* magnesium cadmium zinc sulfide MgCd2Zn2S5 (space group Imm2), under biaxial strain of -1% in the (001) plane: HSE06 lattice constant a 3.945 Å, b 3.946 Å, lattice constant c 28.83 Å, density 3.996 g/cm3, mean distance to the closest neighbouring atom 2.428 Å, shortest Cd–neighbor distance in the first coordination shell 2.524 Å
* Sr6ZrO8 (space group Fm-3m), at 2 GPa: HSE06 cell volume per atom 17 Å3/atom
* Ga3Al4P6As (space group R3m): HSEsol+SOC theoretical smallest valence-to-conduction band gap at the same k-point 2.189 eV
* InSiS3 (space group C2/m): rVV10 mean interatomic distance between silicon and its 4 nearest neighbouring atoms 2.183 Å